At the r2SCAN ΔSCF on r2SCAN+rVV10 geometries level, a surface O atom (bonded to 3 Hf, and to C of the adsorbate; 1.5 Å below the adsorbate-free surface's top heavy atom) beside intact adsorbed CO2 on hydroxylated m-HfO2(-111) with terminal and bridging OH coverages of 2.3 and 2.3 nm⁻² (adsorbed at a surface density of 0.76 × 10¹⁴ per cm²) (remark: its lab check passed, but had no case like this; at best metastable, as a reacted form is lower) shows a core-level O 1s binding energy (from the vacuum level of the adsorbate-free surface, calibrated to one measured line) of 537.25 eV, a core-level O 1s binding-energy shift (relative to the substrate's own line) of 2.05 eV, an initial-state part of the O 1s shift (relative to the substrate's own line) of 1.27 eV and a final-state (screening) part of the O 1s shift (relative to the substrate's own line) of 0.78 eV.
At the ωB97M-V/C-PCM//B3LYP-D4 level, the aqueous cleavage of the Ge-O bond of Ge(OH)F2-OGe(OH)3 (a cluster model of GeO2) by H2O2 (keeping its O-O bond) (3 further explicit waters, etchant at 1 mol/L, associative path) (remark: this method missed its lab check) shows a Gibbs energy of the third intermediate relative to the separated reactants (adduct, 25 °C) of 16.8 kJ/mol, a Gibbs energy of the fourth transition state relative to the separated reactants (H transfer, 25 °C) of 17.3 kJ/mol, a Gibbs energy of the fourth intermediate relative to the separated reactants (adduct, 25 °C) of 17.2 kJ/mol, a Gibbs energy of the fifth transition state relative to the separated reactants (Ge-O breaks, 25 °C) of 26.1 kJ/mol and a Gibbs energy of the product complex relative to the separated reactants (25 °C) of 20.6 kJ/mol.
At the PBEsol ΔSCF on r2SCAN+rVV10 geometries level, a C atom (in C9H10O2Ru; bonded to O and Ru, and to N of the surface) of reacted RuCpEt(CO)2 (inserted into a surface Si-N bond) on amorphous Si3N4 surface with 4.3 NH2 and 4.3 NH groups per nm² (adsorbed at a surface density of 0.86 × 10¹⁴ per cm²) (remark: its lab check passed, but had no case like this; one small patch, and a learned potential made the glass; the surface is metastable, as it has a lower form; other products may be lower) shows a core-level C 1s binding energy (from the vacuum level of the adsorbate-free surface, calibrated to one measured line) of 290.43 eV.
According to rev-vdW-DF2, Ru(0001) with adsorbed TiF4 and no other surface species or termination layer (non-dissociative adsorption, θ = 0.99 nm⁻²) (remark: the same calculation in r2SCAN+rVV10 missed its lab check) has an adsorption energy (negative if bound) of -0.83 eV.